Simulation summary

ClO₂Rb₅ (I4/mcm) by HSE06 → theoretical least direct gap 2.39 eV, theoretical band gap with spin-orbit coupling 2.39 eV
C₁₇H₁₈N₂O (P-1) by r²SCAN+rVV10 → mean Bader basin volume (C) 9.9 Å³, mean Bader basin volume (H) 6.7 Å³, mean Bader basin volume (O) 17.2 Å³, mean Bader basin volume (N) 15.5 Å³
Ti2VPd8 (C2/m) by r²SCAN → plasma frequency 2.08 eV, rms Fermi velocity 2.08 ×10⁵ m/s, resistivity times mean free path 25.8 ×10⁻¹⁶ Ω m², lowest plasma frequency 1.83 eV, highest plasma frequency 2.22 eV, resistivity times mean free path along best axis 21.7 ×10⁻¹⁶ Ω m²
FeNi2Rh3 (Cmmm) by r²SCAN → states at the Fermi level per eV per atom of its element (Fe 3d) 0.43, states at the Fermi level per eV per atom of its element (Ni 3d) 0.79, states at the Fermi level per eV per atom of its element (Rh 4d) 0.81
IrK₃O₆Rh₂ (C2/m) by r²SCAN → energy above hull 17 meV/atom, cohesive energy 4.36 eV/atom, density 6.67 g/cm³, formation energy with spin-orbit coupling -1.234 eV/atom
Ag₂BeSiTe₄ (I-4) by r²SCAN+rVV10 → electron mass (in the ab plane) 0.31 m_e, electron mass (along c) 0.39 m_e
Ba₂Ga₃In₅ (P-4m2) by r²SCAN → width of hyperbolic range 0.00 eV, mean interband ε2 from 800 to 2500 nm 34
C15H22N2 (P21) by r²SCAN+rVV10 → energy above hull 140 meV/atom, cohesive energy 4.60 eV/atom, density 1.17 g/cm³
Ba₄SeTe₃ (Cmmm) by r²SCAN+rVV10 → electron density of states mass 0.85 m_e, effective density of conduction states at 300 K 2e+19 per cm³, distance to the next conduction band 0.00 eV, hole mass 0.75 m_e, hole density of states mass 1.1 m_e, effective density of valence states at 300 K 2.9e+19 per cm³
CeEuLiSe₃ (Cmcm) by r²SCAN+rVV10 → mean Bader charge (Li) 0.86 e, mean Bader charge (Ce) 1.76 e, mean Bader charge (Eu) 1.50 e, mean Bader charge (Se) -1.38 e
La₅Sn₃ (I4/mcm) by r²SCAN → nearest neighbours (La–La) 3.24 Å, nearest neighbours (Sn–Sn) 3.24 Å, nearest neighbours (La–Sn) 3.33 Å
C₁₈H₁₃AuFP (P-1) by HSE06 → theoretical band gap 3.81 eV